Calculated properties

Crystal; Symmetry; Functional; Refractive index at 589 nm for light polarized almost perpendicular to the bc plane; Refractive index at 589 nm for light polarized along b; Principal index of refraction at λ = 589 nm with vibration direction 6° from c
CaO10S6Sb10; #15; r2SCAN shifted to the HSE06 gap; 2.62; 2.65; 2.82